[r2SCAN+rVV10 shifted to the HSE06 gap] C4H12Cl9NW3 (space group P-3m1): static refractive index n(0) = 2.09, high-frequency dielectric constant = 4.37, real part of the complex refractive index at 589 nm = 2.26, zero-frequency electronic birefringence Δn(0) = 0.023, Δn(589 nm) = 0.019, photon energy hν at the 1 per micron onset of direct absorption = 1.55 eV
[r2SCAN] Ti2Pd4Au3 (space group C2/m): electronic DOS at the Fermi energy = 0.53 per eV per atom
[r2SCAN] Al2C2Nb3Ti (space group P3m1, #156): real permittivity ε′ at 633 nm = 4.3, imaginary part of the dielectric function at 633 nm = 16
[r2SCAN] Rb3Na2GaF9 (space group P-3m1): average Rb Bader charge = 0.91 e, average Na Bader charge = 0.90 e, average Ga Bader charge = 2.19 e, average F Bader charge = -0.75 e